Computed values

When Hf2TiC3 (P-3m1) is calculated with DFT (r2SCAN), the enthalpy of formation is -1.07 eV/atom.
When Ta2PtAl5 (P4/mmm) is calculated with r²SCAN+D3(BJ), the enthalpy of formation is -0.32 eV/atom.